First-principles data

r²SCAN+SOC predicts that YTlGeCl6 (P312) has a formation energy per atom of -1.7 eV per atom.

r²SCAN predicts that SrAg₅ intermetallic (#216) (using the LaAg₅ cell parameters) has an electron-phonon coupling constant λ of 0.382 and an electronic MFP λ_e (T = 300 K) of 9.794 nm.

r²SCAN gives cadmium zinc telluride (Cd₃Zn₂Te₅) (#119) (remark: without LO-TO splitting) a maximum zone-center phonon frequency (no LO-TO splitting) of 183 1/cm.

SCAN gives PtAg5 (P-6m2) (remark: doubtful: it includes the strain energy of another functional's geometry) a formation energy per atom of 0.0 eV per atom.